Calculated properties

Ru(dmbd)(CO)3 adsorbed on Ru(10-11), dmbd: 2,3-dimethylbutadiene / RPBE//rev-vdW-DF2 (remark: the same calculation in rev-vdW-DF2 missed its lab check on binding energies; some starts fell apart, so it may be short-lived) / harmonic ΔG_ads at 200 °C, 10 Pa: 0.03 eV / harmonic ΔG_ads at 300 °C, 10 Pa: 0.37 eV / harmonic ΔG_ads at 400 °C, 10 Pa: 0.70 eV
CH3CCH* on Rh(211) / RPBE//rev-vdW-DF2 (remark: the same calculation in rev-vdW-DF2 missed its lab check on binding energies) / harmonic ΔG_ads at 200 °C, 10 Pa: -0.62 eV / harmonic ΔG_ads at 300 °C, 10 Pa: -0.35 eV / harmonic ΔG_ads at 400 °C, 10 Pa: -0.08 eV